Task: estimate the rev-vdW-DF2 result for a single Cu adatom on 3%-biaxially-tensile-strained monolayer WS2 (remark: the same calculation in r2SCAN+rVV10 missed its lab check on metal adatoms).
Answer: adsorption energy from the free atom (negative if bound) -1.177 eV

Task: estimate the r²SCAN+rVV10 result for a single Rh atom adsorbed on Pd(100) (remark: this method missed its lab check on metal adatoms; the slab's magnetism may be an artefact).
Answer: adsorption energy from the free atom (negative if bound) -4.392 eV

Task: estimate the r²SCAN+rVV10 result for a single Ti adatom on Mo(110) under 3% of biaxial tension (remark: this method missed its lab check on metal adatoms).
Answer: adsorption energy from the free atom (negative if bound) -4.855 eV

Task: estimate the PBEsol result for a single Na atom adsorbed on Si(111) with a monolayer of H (one atop each top-layer Si atom) (remark: the same calculation in r2SCAN+rVV10 missed its lab check on metal adatoms).
Answer: adsorption energy from the free atom (negative if bound) -1.019 eV

Q: What does PBEsol give for a single Cr adatom on Rh(110) (remark: the same calculation in r2SCAN+rVV10 missed its lab check on metal adatoms)?
A: The adsorption energy from the free atom (negative if bound) is -4.229 eV.

Q: What does RPBE give for a single Ni atom adsorbed on Pt(111) (remark: the same calculation in r2SCAN+rVV10 missed its lab check on metal adatoms)?
A: The adsorption energy from the free atom (negative if bound) is -3.392 eV.

Q: What does PBEsol give for an isolated Ni adatom on Cu(100) under 1.5% biaxial tensile strain (remark: the same calculation in r2SCAN+rVV10 missed its lab check on metal adatoms)?
A: The adsorption energy from the free atom (negative if bound) is -4.125 eV.

Task: estimate the RPBE result for a single S atom adsorbed on clean TiC(100) (remark: not checked against measurements).
Answer: adsorption energy from the free atom (negative if bound) -3.783 eV

Q: What does RPBE give for a single Ni atom adsorbed on Ta(110) at a biaxial strain of −1.5% (remark: the same calculation in r2SCAN+rVV10 missed its lab check on metal adatoms)?
A: The adsorption energy from the free atom (negative if bound) is -4.564 eV.

Q: What does PBEsol give for a single Sn atom adsorbed on Au(100) (remark: the same calculation in r2SCAN+rVV10 missed its lab check on metal adatoms)?
A: The adsorption energy from the free atom (negative if bound) is -4.545 eV.

Q: What does PBEsol give for a single Ge adatom on W(110) (remark: not checked against measurements)?
A: The adsorption energy from the free atom (negative if bound) is -5.489 eV.

Q: What does rev-vdW-DF2 give for a single Ta adatom on monolayer h-BN under 1.5% of biaxial tension (remark: the same calculation in r2SCAN+rVV10 missed its lab check on metal adatoms; functionals disagree on its spin)?
A: The adsorption energy from the free atom (negative if bound) is -0.793 eV.